F-terminated Si(111) with one F per top-layer Si atom, etch step ClF(g) → Cl (on the site's own Si) + F (on the site's own Si), with the surface's Si-Si (the named bond) and Si-F parted, and Si-F formed (the first reaction of ClF near the Si-Si back bond of (*Si)3SiF), 1.15 nm² cell / rev-vdW-DF2//r2SCAN+rVV10 (remark: r2SCAN+rVV10 missed its lab check on barriers; another bond may react more easily) / energy barrier from the adsorbed state: 0.36 eV / transition-state energy relative to the separated reactants: 0.25 eV / reverse barrier: 3.87 eV / effective activation energy Ea,eff (largest uphill climb from any state to a later one): 0.36 eV
Si₀.₅Ge₀.₅(100)-(2×1):H (one H per dimer atom), etch step H2O2(g) → H2O (near the surface, with no covalent bond to it) + O (on the site's neighbour Si and a further Si), with the surface's Si-Si parted (the first reaction of H2O2 near the Ge-Si back bond of (*Ge)(*Si)(*SiH)GeH), near the site: one Si that starts bonded to Si at 2.34, Si at 2.36, Si at 2.39 and Ge at 2.40 Å, 1.22 nm² cell / r2SCAN+rVV10 (remark: this method missed its lab check on barriers; another bond may react more easily; one random arrangement of the alloy) / activation energy Ea with respect to the adsorbed reactant state: 0.72 eV / transition-state energy relative to the separated reactants: 0.41 eV / reverse barrier: 5.35 eV / largest energy rise from any state to a later one on the reaction profile (overall barrier): 0.72 eV